DFT results

| compound | symmetry | case | theory | remark | computed bandgap [eV] |
|---|---|---|---|---|---|
| MoVTaO8 | P1 | P1 order with 80% unlike pairs | PBE0 | doubtful: the cells may differ in a second way, such as a distortion that only some of them made, so their differences needn't come from the stated change | 3.52 |